{"compound": "MgV3O8", "space_group": "C2/m", "expt.": "MgV3O8 (orthorhombic): density 3.39 g/cm³ (observed density)", "method": "r²SCAN+U", "mass per unit volume [g/cm3]": 3.55}